Calculated properties

Within TM, a free-standing 2D crystal of Hf3Se4Te2 (space group C2/m) (1 layer) (remark: doubtful: it includes the strain energy of another functional's geometry) is found to have a formation enthalpy of -1.15 eV atom⁻¹.
Within r²SCAN, a neutral Nb-on-In antisite in NbV4In (space group F-43m) (24-atom cell) is found to have a mean outward displacement of first-shell atoms from the defect site of -0.057 Å and a maximum atomic displacement in the host lattice of 0.064 Å.
Within r²SCAN+SOC, Te(Cd)⁰ (site 3 of 7) in Cd7ZnSeTe7 (space group R3m) (48-atom cell, from the pure elements) (remark: doubtful: it includes the strain energy of another functional's geometry) is found to have a formation energy E_f of 2.52 eV.
A neutral Ta vacancy in Ta4AlSi (space group P4/mcc) (24-atom cell, from the pure elements) was studied in r²SCAN, where its formation energy E_f equals 3.41 eV.
Ti(Nb) in NbW5Mo2 (space group I4/mmm) (1 in 4) was studied in PET-MAD-S 1.6 (machine-learned potential), where its substitution energy equals -0.43 eV.
Within MGGAC, BaTeSe2 (space group C2/c) is found to have a conduction-band effective mass of 0.26 m0.
TiSn2S2Se4 (space group C2/m) was studied in rVV10 (remark: without LO-TO splitting), where its highest Γ-point phonon frequency equals 281 cm⁻¹.
The (0001) surface of Mn2Fe4Ni (space group R-3m) (13.9 Å film) was studied in r²SCAN, where its electronic DOS in a window of about ±0.2 eV centered on the Fermi energy equals 0.966 states/eV per atom, its spin polarisation of the electronic states near the Fermi level equals -53.05 % and its maximum local spin moment equals 2.987 Bohr magnetons.
V(Cu)⁰ (site 1 of 2) in MnAuCu6 (space group P-6m2) (24-atom cell, from the pure elements) was studied in SevenNet-0 (machine-learned potential) (remark: not the ground state), where its formation energy E_f equals 0.72 eV.
Within rev-vdW-DF2, titanium dibromide (TiBr2) (space group Cm) (remark: doubtful: it relaxed to a cell whose proportions differ from the given one's by over 8%) is found to have a cell volume per atom of 22.6 Å^3/atom.
V(Zn)⁰ in Sc4Ir2PdZn (space group R-3m) (32-atom cell) was studied in HSE06, where its electronic DOS in a window of about ±0.4 eV centered on the Fermi energy equals 0.413 states/eV per atom.
the D022 vanadium trialuminide (100) surface (3.7 Å film) was studied in PBEsol, where its magnetization M equals 0.39 μ_B/atom.